With r²SCAN, we obtain for an O atom (bonded to 2 In and 1 Ga at 1.83 to 2.23 Å) in low-density amorphous InGaZnO₄ (5.53 g/cm³) (pristine structure from quench run 5) (remark: such values missed their lab check; a learned potential made the glass) a quadrupole coupling C_Q of ¹⁷O of 5.70 MHz and a field-gradient asymmetry η of 0.64.
Calculations on an O atom (bonded to 1 In and 3 Zn; 3.41 Å from the defect) at an O vacancy (charge +2; the missing O was bonded to 1 In and 3 Zn; nearest metals Zn at 2.0 Å, Zn at 2.3 Å, In at 2.4 Å, Zn at 2.6 Å and Zn at 3.3 Å) in amorphous In-Ga-Zn oxide (In:Ga:Zn = 1:1:4) with LAK on r2SCAN geometries (remark: such values missed their lab check; a learned potential made the glass) yield a quadrupole coupling C_Q of ¹⁷O of 2.65 MHz.